Simulation summary

ordered SrZr0.5Ti0.5O3(100) (I4/m), film thickness 8.5 Å
functional: GGA-PBE
ionisation energy: 5.95 eV